DFT results

| compound | space group | case | functional | result |
|---|---|---|---|---|
| Al<sub>2</sub>CuNi | P4/mmm, No. 123 | (110) face, 6.2-Å-thick slab | PBE | ⟨d<sub>NN</sub>⟩ 2.499 angstrom; distance between the top and bottom atomic planes of the slab 4.286 angstrom; shortest interatomic distance d<sub>min</sub> 2.416 angstrom |
| Cd<sub>3</sub>Sc | - | (0001) slab, thickness ≈ 7 Å, Hg substituted for the outermost Cd | PBE | ⟨d<sub>NN</sub>⟩ 3.112 angstrom; geometric thickness (center to center of the outermost atoms) 5.091 angstrom; shortest interatomic distance between a substituted site and the remainder of the film 3.144 angstrom |
| Cr<sub>2</sub>MoS<sub>6</sub> | C2/m, No. 12 | two-dimensional (2D) nanosheet, 1 layer thick | PBE+D3(BJ) | ⟨d<sub>NN</sub>⟩ 2.280 angstrom; geometric thickness (center to center of the outermost atoms) 3.256 angstrom; length of lattice vector a 3.080 angstrom; b-axis length 16.28 angstrom |
| CHf<sub>3</sub>N<sub>3</sub>Ti | P4mm, No. 99 | (110) face, 6.8-Å-thick slab | PBE | ⟨d<sub>NN</sub>⟩ 2.163 angstrom; distance between the top and bottom atomic planes of the slab 4.726 angstrom; shortest interatomic distance d<sub>min</sub> 2.030 angstrom |